crystal  space group  functional  r2SCAN+U-derived photon energy of Mn(II) emission [eV]
MgZnTi2O6  R3  r2SCAN+U, scaled to measurement  1.71
MgS (magnesium sulphide)  F-43m  r2SCAN+U, scaled to measurement  2.39
Mg5SeS4  I4/mmm  r2SCAN+U, scaled to measurement  1.85
clinopyroxene CaZnGe2O6  C2/c  r2SCAN+U, scaled to measurement  1.84
Ca2Ge3O8  C2/m  r2SCAN+U, scaled to measurement  2.07
hexagonal perovskite Ba3MgSb2O9  -  r2SCAN+U, scaled to measurement  2.13
KCdAsO4  R-3  r2SCAN+U, scaled to measurement  1.97
CaInBr3  Cmcm  r2SCAN+U, scaled to measurement  2.01